Simulation summary

Formula, Symmetry, Theory, Result
HgBaO2, "Pnnm, orthorhombic", r²SCAN+rVV10, magnetization M 0.00 μB per atom
Ba2SrNbO6H, "Cm, monoclinic", DFT-r2SCAN, high-frequency dielectric constant ε_∞ (r2SCAN) 3.82
Ca3LiF6, "R-3m, rhombohedral", rev-vdW-DF2, average volume per atom 15.0 Å3/atom
zinc antimonite, "I222, orthorhombic", r²SCAN+rVV10, hole effective mass in the heaviest direction 6.62 mₑ; energy separation between the highest and second-highest valence bands at the VBM k-point 0.15 eV; minimum CB to CB+1 separation ΔE_min around the CBM 0.28 eV; smallest energy separation to the next band among states near the valence band maximum 0.01 eV
Ag2PdLi2, "I4/mmm, tetragonal", "phonons alone in r²SCAN, at 300 K", electron mean free path at 300 K 22.4 nm
Pd2LaH2, "P6/mmm, hexagonal", DFT-r2SCAN, theoretical density 8.41 g/cm^3; signed distance to the hull of all other phases (positive above) 63 meV per atom; atomization energy per atom 3.97 eV atom⁻¹; DOS at E_F 0.28 per eV per atom
BiAg2Tl3Te4, "C2/m, monoclinic", r²SCAN+rVV10, calculated band gap 0.49 eV
Pd4AuTl3Se2, I4/mmm, DFT-r2SCAN, "ρ_el-ph (T = 300 K, lowest-resistivity direction) 87.55 μΩ-cm; maximum-to-minimum directional resistivity ratio 7.80; phonon-limited resistivity at 77 K from the Ziman formula (r2SCAN) 26.55 μΩ-cm; r2SCAN phonon-limited TCR at 300 K 0.343 % per K; τ_Drude (300 K, r2SCAN) 7.8 fs; intraband plasma energy at the r2SCAN level 2.25 eV"
TaScO3F2, "Pba2, orthorhombic", "a learned potential, on a structure that the potential relaxed and DFT didn't", "volume after relaxation with a machine-learning interatomic potential instead of DFT 12.97 Å3/atom; ΔE_f with both energy and relaxation from an ML potential instead of DFT -3.618 eV atom⁻¹; MLP-predicted formation energy with respect to competing phases for a structure relaxed by the MLP only, without DFT 49 meV per atom"
Sc2Pt, Pnma, DFT-r2SCAN, theoretical density 7.75 g/cm^3; signed distance to the hull of all other phases (positive above) -56 meV per atom; atomization energy per atom 5.63 eV atom⁻¹; DOS at E_F 0.96 per eV per atom
thallous arsenate, "P6_3, hexagonal", DFT-r2SCAN, average volume per atom 21.5 Å3/atom
Pd4Na7As, "P4/mmm, tetragonal", "r²SCAN, for the best-conducting or the mean polarisation", lowest plasmon energy for the electric field along the most conductive direction or averaged over directions 6.85 eV